{"compound": "AlGaNAs", "space_group": "P3m1", "system": "-1.2% uniaxial strain along [11-20]", "method": "PBEsol", "average DOS within approximately ±0.2 eV of the Fermi level [states/eV per atom]": 0.105, "ΔE vs. the undeformed cell [meV atom⁻¹]": 0.888, "stress along the uniaxial loading direction (positive for tension) [GPa]": -1.571}
{"compound": "L11 NiCu", "space_group": "R-3m", "method": "PBEsol", "atomic volume [Å^3/atom]": 10.7}